r²SCAN+rVV10 run on LuInS2 (No. 166) finished: net magnetization = 0.0 μ_B/atom
r²SCAN+rVV10 run on KNiGe (No. 129) finished: net magnetization = 0.0 μ_B/atom
DFT (r2SCAN) run on TiNbPd8 (Amm2) finished: net magnetization = 0.0 μ_B/atom
DFT (r2SCAN) run on ScIr3C (Pm-3m) finished: net magnetization = 0.0 μ_B/atom